Calculated properties

Task: estimate the WC result for Cu2CdSnS4 [P1].
Answer: near-Fermi-level density of states (DOS, window half-width ≈ 0.4 eV) 0.290 states/eV per atom

Task: estimate the r2SCAN+D3(BJ) result for In3AlP3As [Cm] ((010)-plane biaxial strain: -1.2%).
Answer: directionally averaged hole effective mass (harmonic mean) 0.222 m0

Q: What does DFT (r2SCAN) give for NbVO5 [Cc]?
A: The E_f is -2.7 eV/atom.

Task: estimate the DFT (PBEsol) result for NaCaSbCl6 [P312].
Answer: arithmetic mean of the Voigt and Reuss shear moduli 7.40 GPa, E_VRH 19.59 GPa, elastic modulus C11 35.25 GPa, elastic modulus C12 19.42 GPa and elastic modulus C13 12.10 GPa